DFT (PBE) gives Pd6SiGe2 (space group P-6) (remark: doubtful: it includes the strain energy of another functional's geometry) an energy of mixing ΔE_mix (reference states: Pd2Ge and Pd2Si, both in space group P31m) of 5.586 meV per atom.